covellite CuS (0001) surface, 21.6 Å film by DFT-PBE (remark: doubtful: it includes the strain energy of another functional's geometry) → surface energy σ 0.62 J/m2
NaTl-type LiZn (111) surface (Fd-3m), 7.0 Å film by PET-OMAD-S (machine-learned potential) → surface energy σ 0.75 J/m2